DFT results

* N_O defect near the Al₂O₃-on-Al₀.₂₅Ga₀.₇₅N(0001) interface, 2.9 Å into the amorphous Al2O3 from interface 2, the N face, (000-1), of Al0.25Ga0.75N against Al2O3, at a site bonded to 3 Al: r²SCAN (remark: one site in one model; the same calculation in HSE06 missed its lab check) defect transition level (0/-1) above EV of Al₀.₂₅Ga₀.₇₅N 1.35 eV
* oxygen-vacancy–fluorine complex near the interface of SiO₂-capped polar Al₀.₂₅Ga₀.₇₅N, 1.0 Å into the amorphous SiO2 from interface 1, the metal face, (0001), of Al0.25Ga0.75N against SiO2: HISS (remark: one site in one model; the same calculation in HSE06 missed its lab check) defect transition level (+1/-1) above EV of Al₀.₂₅Ga₀.₇₅N 4.00 eV
* Si2=N• dangling bond near the Si₃N₄/polar Al₀.₂₅Ga₀.₇₅N interfaces, 2.6 Å into the amorphous Si3N4 from interface 2, the N face, (000-1), of Al0.25Ga0.75N against Si3N4: HSE (remark: one site in one model; this method missed its lab check) defect transition level (+1/0) above EV of Al₀.₂₅Ga₀.₇₅N 2.15 eV, defect transition level (0/-1) above EV of Al₀.₂₅Ga₀.₇₅N 2.17 eV